DFT results

[B3LYP] Mn2HfWO8 (space group Cmmm), S substituting for O (next to 2 Mn and 1 W), 1 in 16 (remark: not the ground state): net magnetic moment of the simulation cell (spin only) = 16 Bohr magnetons, largest single-site spin moment (m_max) = 3.736 Bohr magnetons
[BLYP] MnTiW2 (110) (space group #216), 4.3 Å film (remark: doubtful: it includes the strain energy of another functional's geometry): E_surf = 2.2 J/m2